Computed values

When the V_Al–O_i complex in Al3Ir (P63/mmc) (vacancy on the 4f Al site) is calculated with r²SCAN (remark: the lattice has imaginary phonons in one or more functionals; a host atom left its site as it relaxed), the relaxation volume V_rel calculated with a supercell of 192 lattice sites is 3.6 Å³, the minimum interatomic distance between the defect atom and Al is 1.85 angstrom, the O–vacancy-centre distance is 2.01 angstrom and the QTAIM charge of the O defect atom is -1.89 e. When the Y_Al–C_Al complex in alpha-aluminum oxide (in its lowest form at each charge) is calculated with HSE (remark: not checked against measurements), the relaxation volume (charge state -1, electron reservoir at the VBM) is 15.4 Å³, the relaxation volume for q = -1, E_F at the CBM is 7.2 Å³, the dE_f/dε_∥ ((001) biaxial strain, tension positive, charge state -1, E_F = E_VBM) is -378 meV/%, the minimum ∂E_form/∂ε over orientations, uniaxial tension along [100] with lateral relaxation, charge state -1, Fermi level at E_v is -182 meV/% and the upper limit over orientations of the formation energy vs. tensile strain slope, uniaxial stress along [100], charge -1, Fermi energy at the valence band edge is -75 meV/%. We ran DD-r²SCAN on the S_C–O_C complex in 4H-silicon carbide (P63mc) (in its lowest form at each charge) (remark: not checked against measurements) and found that its relaxation volume (charge state +2, electron reservoir at the VBM) is 10.5 Å³, its relaxation volume for q = +2, E_F at the CBM is 11.4 Å³, its dE_f/dε_∥ ((001) biaxial strain, tension positive, charge state +2, E_F = E_VBM) is -341 meV/%, its minimum ∂E_form/∂ε over orientations, uniaxial tension along [100] with lateral relaxation, charge state +2, Fermi level at E_v is -273 meV/% and its upper limit over orientations of the formation energy vs. tensile strain slope, uniaxial stress along [100], charge +2, Fermi energy at the valence band edge is -46 meV/%. When N_i in cuprite copper(I) oxide (in the lowest form on its migration path) is calculated with DD-r²SCAN (remark: a rival form or path lies close; not checked against measurements), the relaxation volume (charge state +1, electron reservoir at the VBM) is 2.5 Å³ and the relaxation volume for q = +1, E_F at the CBM is 5.8 Å³. We ran GGA-PBEsol on W_i in cubic scandia (in the lowest form on its migration path) (remark: not checked against measurements) and found that its relaxation volume (charge state +2, electron reservoir at the VBM) is 13.9 Å³ and its relaxation volume for q = +2, E_F at the CBM is 15.8 Å³. When P on Si's site near Si on Ni's site in nickel monosilicide (Pnma) is calculated with r²SCAN, the relaxation volume V_rel calculated with a supercell of 192 lattice sites is 6.2 Å³, the minimum interatomic distance between the defect atom and Ni is 2.19 angstrom and the QTAIM charge of the P defect atom is -0.67 e. When interstitial Ni in cubic Y2O3 (Ia-3) (in the lowest form on its migration path) is calculated with r²SCAN (remark: not checked against measurements), the defect relaxation volume for q = 0 is 11.0 Å³. We ran HSE on the V_O–Si_Al complex in rhombohedral LAO (in its lowest form at each charge) (remark: rough, as the host's stress is far from linear; the pair may not be bound; not checked against measurements) and found that its relaxation volume (charge state +2, electron reservoir at the VBM) is -3.1 Å³ and its relaxation volume for q = +2, E_F at the CBM is -6.1 Å³.